Simulation summary

At the DFT-PBEsol level, ordered Mg$_{0.25}$Cd$_{0.75}$S$_{0.5}$Se$_{0.5}$ (space group R3m, #160) shows a Debye temperature from elastic constants of 211.8 K. At the DFT-PBEsol level, ordered Mg$_{0.5}$Cd$_{0.25}$Zn$_{0.25}$Te (space group P$\bar{4}$m2, #115) shows a Debye temperature from elastic constants of 181.4 K. At the BEEF-vdW level, BeZn$_{4}$S$_{5}$ (space group I$\bar{4}$m2, #119) shows a Debye temperature from elastic constants of 392.4 K. At the DFT (LDA) level, ordered LiNbSe$_{1.5}$Te$_{0.5}$ (space group P3m1, #156) shows a Debye temperature from elastic constants of 346.6 K. At the DFT-PBEsol level, Zn$_{7}$S$_{6}$Se (space group R3m, #160) shows a Debye temperature from elastic constants of 341.6 K. According to DFT-PBEsol, SrMg$_{2}$H$_{6}$ (space group P4/mmm, #123) has a Debye temperature from elastic constants of 482.0 K. According to DFT-PBEsol, GaAlNP (space group P-4m2) has a Debye temperature from elastic constants of 539.9 K. At the DFT-PBEsol level, SnSiO4 (space group Cmmm) shows a Debye temperature from elastic constants of 721.5 K. At the DFT (LDA) level, YTlGeCl6 (space group P312) shows a Debye temperature from elastic constants of 137.4 K. At the PET-OMat-S (machine-learned potential) level, CsK2Cu3As2 (space group R-3m) shows a Debye temperature from elastic constants of 178.3 K. At the DFT-PBEsol level, HfLuB$_{4}$ (space group Pmmm, #47) shows a Debye temperature from elastic constants of 685.2 K. At the DFT-PBEsol level, Pb$_{3}$CdTe$_{4}$ (space group C2/m, #12) shows a Debye temperature from elastic constants of 165.5 K. At the DFT-PBEsol level, ordered Ga$_{0.8}$Al$_{0.2}$As$_{0.4}$Sb$_{0.6}$ (space group Imm2, #44) shows a Debye temperature from elastic constants of 285.5 K. At the DFT-PBEsol level, Ni2TaAl3 (space group Cmmm) shows a Debye temperature from elastic constants of 446.6 K. According to DFT-PBEsol, Ge3SnO8 (space group Pmmm) has a Debye temperature from elastic constants of 650.4 K. According to DFT-PBEsol, KGaH2 (space group Cmcm) has a Debye temperature from elastic constants of 277.6 K. At the DFT-PBEsol level, Ni$_{4}$NbWAl$_{6}$ (space group C2/m, #12) shows a Debye temperature from elastic constants of 465.9 K. At the DFT-PBEsol level, Ca$_{2}$SiF$_{8}$ (space group C2/m, #12) shows a Debye temperature from elastic constants of 411.2 K. At the DFT-PBEsol level, LiZr$_{3}$ (space group Pmmn, #59) shows a Debye temperature from elastic constants of 273.5 K. At the DFT-r2SCAN level, Pt$_{3}$Pd$_{3}$Ag$_{3}$AlIn$_{2}$ (space group Cmm2, #35) shows a Debye temperature from elastic constants of 252.1 K. According to DFT-PBEsol, Y3Co2Ga (space group P4/mmm) has a Debye temperature from elastic constants of 296.9 K. According to PET-MAD-S 1.6+D3(BJ) (machine-learned potential), CdGaAlSTe$_{3}$ (space group P1, #1) has a Debye temperature from elastic constants of 209.0 K. At the HSE12s level, MoPt2Au (space group P4/mmm) shows a Debye temperature from elastic constants of 282.8 K. According to DFT-PBEsol, CoPdSi (space group F$\bar{4}$3m, #216) has a Debye temperature from elastic constants of 398.9 K. According to DFT-PBEsol, YZrC2 (space group P4/mmm) has a Debye temperature from elastic constants of 598.5 K. At the DFT-HSE06 level, AlB$_{3}$P$_{2}$Sb$_{2}$ (space group Cmm2, #35) shows a Debye temperature from elastic constants of 544.6 K. At the DFT-PBEsol level, Pt2AgB (space group P-3m1) shows a Debye temperature from elastic constants of 214.5 K. According to DFT-PBEsol, Ti$_{2}$MoSi (space group Ama2, #40) has a Debye temperature from elastic constants of 477.4 K. According to DFT-PBEsol, IrAgK₂Cl₆ (space group P3̄m1) has a Debye temperature from elastic constants of 124.6 K. According to DFT-PBEsol, Ba3CaS4 (space group Cmmm) has a Debye temperature from elastic constants of 279.4 K. At the DFT-PBEsol level, Pb$_{6}$S$_{5}$Se (space group C2/m, #12) shows a Debye temperature from elastic constants of 226.1 K. According to DFT-PBEsol, Zr$_{5}$Mo (space group C2/m, #12) has a Debye temperature from elastic constants of 280.5 K.